First-principles data

crystal  symmetry  case  theory  remark  result
scission of surface-bound SiH2(CH3)2 into surface-bound SiH2CH3 and CH3 on Ir(111)  -  -  r²SCAN+rVV10//rev-vdW-DF2  the same calculation in rev-vdW-DF2 missed its lab check; it probably has a faster way to split; no saddle was found on the path; a reactant or product has no intact minimum; further bonds break past the saddle  highest energy on the proposed pathway, relative to the vapour-phase reactant -0.42 eV
a-InGaZnO4 (low density, 5.24 g/cc)  -  Ga atom (with a share of the trapped electrons; neighbours O at 1.90, 1.90 and 1.93 Å; nearest metal Ga at 2.44 Å; 1.62 Å from the defect) at an O vacancy (charge 0; the missing O was bonded to 2 Ga and 1 Zn; nearest metals Ga at 1.5 Å, Ga at 1.6 Å, Zn at 1.9 Å, Zn at 3.1 Å and Ga at 3.7 Å)  LAK ΔSCF on r²SCAN geometries  not checked against measurements; a learned potential made the glass  Ga 2p XPS binding energy shift vs. the mean over Ga atoms in the defect-free film 0.11 eV
amorphous Si3N4 with 4.3 NH2 and 4.3 NH per nm²  -  reaction N-H* + Ta(NtBu)(NMe2)3 → N-Ta(NtBu)(NMe2)2* + HNMe2 (Ta(NtBu)(NMe2)3 = (tert-butylimido)tris(dimethylamido)tantalum), 1.16 nm² cell, gas at 10 Pa  transition-state theory on r²SCAN+rVV10  this method missed its lab check on sticking probabilities; crowded by its periodic images; its edge-sharing tetrahedra may be unusually reactive; one patch of a glass that a learned potential made; the slab has a lower form  log10 of the net rate per site in s⁻¹ at 150 °C, ignoring competing reactions 3.0; log10 of the net rate per site in s⁻¹ at 250 °C, ignoring competing reactions 1.6; log10 of the net rate per site in s⁻¹ at 350 °C, ignoring competing reactions 0.7; log10 of the net rate per site in s⁻¹ at 450 °C, ignoring competing reactions 0.0
gas-phase protolysis Rh(EtCp)(CO)2 + HI → RhI(CO)2 + EtCpH  -  EtCpH: 1-ethylcyclopentadiene  ωB97X-D3(BJ)  -  length of the reacting Rh–C bond in the first reactant 2.22 Å; Mayer's bond order for the reacting rhodium-carbon bond in the first-listed reactant 1.67; first reactant's Hirshfeld charge on rhodium 0.21 e; second reactant's reacting H–I bond length 1.61 Å; MBO(H–I) for the reacting bond in the second reactant 0.99
ruthenium monoaluminide  Pm-3m, cubic  vacancy-assisted Co migration, substitutional on the Ru site, paired with V_Ru  optB86b-vdW on r²SCAN geometries  not checked against measurements  E_b(solute–vacancy), with E_b > 0 for attraction 0.00 eV
a-In–Ga–Zn–O with cation ratio In:Ga:Zn = 3:2:1  -  In atom (neighbours O at 2.03, 2.05, 2.10 and 2.10 Å; nearest metal Zn at 3.08 Å; 2.24 Å from the defect) at an O vacancy (charge +1; the missing O was bonded to 3 In; nearest metals In at 2.1 Å, In at 2.2 Å, In at 2.3 Å, Ga at 3.0 Å and Ga at 3.4 Å)  LAK on r²SCAN geometries  not checked against measurements; a learned potential made the glass; it may ionize in a larger cell; the isotropic part lacks core polarization; this form is never the stable one in HSE06  ¹¹⁵In isotropic hyperfine coupling constant 231 MHz; smallest-magnitude principal value of the ¹¹⁵In hyperfine tensor 215 MHz; principal ¹¹⁵In hyperfine coupling constant of intermediate magnitude 217 MHz; principal value of A(¹¹⁵In) with the largest magnitude 261 MHz
zinc-blende Si0.5Ge0.5  -  F at an interstitial site neighboring a Ge monovacancy, ordered alloy, ground-state structure in each charge state  HSE06 hybrid DFT  the spin is unsure; not checked against measurements  formation energy change ΔE_form at the VBM for defect charge -1 and a -1.5% hydrostatic change in cell volume -27 meV; formation energy change ΔE_form at the VBM for defect charge -1 and a +1.5% hydrostatic change in cell volume 13 meV; formation energy relative to the unstrained crystal at +2% biaxial strain in the (001) plane, most stable orientation, defect charge -1, Fermi energy at the valence band edge -230 meV; formation enthalpy change of the defect in charge state -1 with uniaxial loading along [110] to -1% strain, preferred orientation, Fermi energy at the valence-band edge -135 meV; formation enthalpy change of the defect in charge state -1 with uniaxial loading along [110] to +1% strain, preferred orientation, Fermi energy at the valence-band edge -81 meV
amorphous HfO2 with 6.7 OH per nm²  -  reaction [C5H13O2Si]* + Ru(EtCp)2 → EtCp* + [C5H13O2Si]Ru(EtCp)* (Ru(EtCp)2 = bis(ethylcyclopentadienyl)ruthenium) at a full inhibitor layer of trimethoxy(propyl)silane (bound by Si(nPr)(OMe)3 + H* → SiC5H13O2* + CH4O; 2.5 per nm²), 1.19 nm² cell, gas at 10 Pa  transition-state theory on ωB97M-V//r²SCAN+rVV10  not checked against measurements; from a constrained structure, not a true saddle; one patch of a glass that a learned potential made; with estimated vibrations  common logarithm of the forward reaction rate coefficient (per second, from the adsorbed state) at 250 °C -33.4
gas-phase dissociative ionization e⁻ + Ru(CO)4(CNMe) → Ru(CO)4⁺ + CNMe + 2 e⁻  -  CNMe: methyl isocyanide  PBE0-D3(BJ)//ωB97X-D3(BJ)  not checked against measurements  thermochemical threshold at 0 K 9.19 eV
periclase (magnesium monoxide)  -  P-on-O substitution, charge 0, spin 1/2, about D3d symmetry, nucleus: Mg with 6 O at 2.09 to 2.12 Å, 3.61 Å from the atom with the most spin, mean of 2 alike  r²SCAN on HSE06 geometries  the isotropic part lacks core polarization  isotropic HFCC of magnesium-25 0.49 MHz; ²⁵Mg axial hyperfine parameter b (A∥ = a + 2b) -0.09 MHz
α-In2Se3 monolayer  -  in a form with sixfold metals and the middle anion moved towards a lower metal, on the polar form's lattice  DFT (PBEsol)  not checked against measurements  energy difference ΔE with respect to the polar phase 1.89 meV per 5-atom cell
thermal ALD of Mo on Mo(110) using Mo(C6H6)(CO)3 and HCOOH  -  doses: 10 Pa for 2 s then 100 Pa for 10 s, with 5 s purges  a mean-field microkinetic model on r²SCAN+rVV10//rev-vdW-DF2 (worse than guessing on published processes)  this model missed its lab check; the model has no sink for the precursor's carbon, so any that stays limits growth; saturation is unsure, as dense layers rebuild the surface; self-limited growth; the precursor alone deposits more if its residues can form a compound  net growth per cycle (GPC) of Mo at 400 °C 3.7 atoms/nm²
the reaction SiHCH3* → SiCH3* + H* on Si-terminated C49-TiSi2(021) (axes a < c < b)  -  -  r²SCAN+rVV10//rev-vdW-DF2  not checked against measurements  reaction energy for separately adsorbed reactants and products -0.46 eV
dissociative electron ionisation of an isolated GeH3(OH) molecule giving neutral GeH2(OH), H⁺ and 2 outgoing electrons  -  -  CCSD(T)//ωB97X-D3(BJ)  not checked against measurements  thermochemical threshold at 0 K 17.16 eV
clean (110) facet of W  -  MoCl5 adsorbed on a full inhibitor layer of hexafluoroacetylacetone (enol) (bound by Hhfac → C5HO2F6* + ½ H2; 2.0 per nm²), less one molecule per cell,, in-plane cell area 1.48 nm²  transition-state theory on r²SCAN+rVV10  not checked against measurements; with estimated vibrations  Arrhenius activation energy E_a,des for desorption of the intact molecule, T = 400 °C 5.67 eV; log10(A_des / s⁻¹) for molecular desorption at 400 °C 18.7; log10[k_des,mol (s⁻¹)] at 250 °C -35.9; log10[k_des,mol (s⁻¹)] at 400 °C -23.8; log10[k_des,mol (s⁻¹)] at 550 °C -16.0
Nb5Cu4Si4  I4/m, tetragonal  DFT-r2SCAN optimised crystal structure  LAK + Boltzmann transport with a constant mean free path  not checked against measurements  transverse ordinary magnetoresistance Δρ/ρ_0 (three-axis mean, B × mean free path = 100 T·nm) 2.6 %; transverse ordinary magnetoresistance Δρ/ρ_0 (three-axis mean, B × mean free path = 1000 T·nm) 58 %; longitudinal orbital MR ratio [ρ(B) − ρ(0)]/ρ(0) at Bℓ = 100 T nm, three-axis mean 1.3 %; longitudinal orbital MR ratio [ρ(B) − ρ(0)]/ρ(0) at Bℓ = 1000 T nm, three-axis mean 27 %
Ta(NMe2)5 adsorbed on Si(100)-(2×1), with one OH and one H on each dimer, and every OH on the same side of the row  -  coverage 0.85 per nm², intact  r²SCAN+rVV10  not checked against measurements  ΔE_ads (negative means binding) -0.94 eV
NiSi2  Fm-3m  randomly placed interstitial N atoms, 2.9 per 100 lattice sites, atoms at rest, averaged over directions  PBEsol + Kubo-Greenwood  not checked against measurements; over 15% unsure, as the sampled cells differ  electrical resistivity in the T → 0 limit 57.0 μΩ·cm; residual electrical resistivity normalized by defect concentration 20 μΩ cm per % of sites
amorphous Ga-Zn-O with Ga:Zn = 2:1  -  O atom (bonded to 2 Ga and 1 Zn; 3.26 Å from the defect) (the higher in coupling of 2 such) at an O vacancy (charge +2; the missing O was bonded to 3 Ga; nearest metals Ga at 2.4 Å, Ga at 2.5 Å, Ga at 2.6 Å, Ga at 2.8 Å and Zn at 3.0 Å)  HSE06 on r²SCAN geometries  such values missed their lab check; a learned potential made the glass; includes a lasting rearrangement of the glass  C_Q(¹⁷O) 4.33 MHz
the gas-phase reaction HfEt(OMe)3 → Hf(OMe)3 + Et  -  -  r²SCAN-D4//PBE0-D3(BJ)  not checked against measurements  bond dissociation energy at 298 K (as an enthalpy) 271.2 kJ mol⁻¹
0.25 ML O(hcp)/Ru(0001)-(2×2)  -  surface Ru atom (bonded to O and 9 Ru, and to 2 C and Ru of the adsorbate; 1.0 Å below the adsorbate-free surface's top heavy atom; one of 3 alike) beside intact adsorbed tricarbonyl(2,3-dimethylbutadiene)ruthenium, surface coverage 0.99 nm⁻²  RPBE ΔSCF on r²SCAN+rVV10 geometries  its lab check passed, but had no case like this; at best metastable, as a reacted form is lower  Ru 3d5/2 core-level binding energy relative to E_F (calibrated against one experimental peak) 280.20 eV; XPS chemical shift of Ru 3d5/2 from the substrate component 0.20 eV
CH3CH2CH2CH2* → CH3CH2CH2CH* + H* on the Al-terminated θ-CuAl2(001) surface  -  -  rev-vdW-DF2  -  d_TS(C-H), breaking bond 1.79 Å; magnitude of the TS imaginary frequency with the slab atoms held fixed 1000 cm-1; q_ads(TS), net Bader charge -1.40 e; ZPE correction to the forward barrier -0.17 eV
the gas-phase ion-pair formation e⁻ + CoOF2 → CoOF⁺ + F⁻ + e⁻  -  -  r²SCAN-D4//ωB97X-D3(BJ)  not checked against measurements; a ground state's spin is unsure  thermochemical threshold at 0 K 11.29 eV
(101)-oriented alpha-cristobalite SiO2 with a silanol number of 4.9 OH/nm2 (all single silanols)  -  reaction O-GaMe2* + NH2 → O-GaMe(CH2)* + NH3 (hydrogen abstraction by a radical; following O-H* + GaMe3 → O-GaMe2* + CH4; the grafted Ga is bonded to one O and one OH of the surface), A_cell = 1.63 nm²  HSE06-D3(BJ)//r²SCAN+rVV10  not checked against measurements  overall reaction energy ΔE (isolated reactants → isolated products) -0.30 eV; relative energy of the adsorbed product state before desorption (separated reactants = 0) -0.96 eV; desorption energy of the gaseous byproduct 0.66 eV